DFT results

Formula & Symmetry & Case & Method & Principal ¹³C hyperfine value (smallest in size) [MHz] & Principal ¹³C hyperfine value (middle in size) [MHz] & Principal ¹³C hyperfine value (largest in size) [MHz] & Core-polarization part of the isotropic ¹³C hyperfine coupling [MHz] \\
\hline
C & Fd-3m, cubic & complex of silicon on a lattice site and a single vacancy, charge +1, spin 1/2, about C2h symmetry, nucleus: C with 4 C at 1.53 to 1.54 Å, 2.46 Å from the atom with the most spin, mean of 4 alike & HSE06 & 4.37 & 4.49 & 12.8 & -2.76 \\
4H-SiC & P63mc, hexagonal & beryllium at the silicon position, 4H polytype, charge 0, spin 1, on the hexagonal site of Si, about Cs symmetry, nucleus: C with 4 Si at 1.88 to 1.90 Å, 3.01 Å from the atom with the most spin, mean of 2 alike & HSE06 & 1.91 & 2.31 & 9.94 & -2.98 \\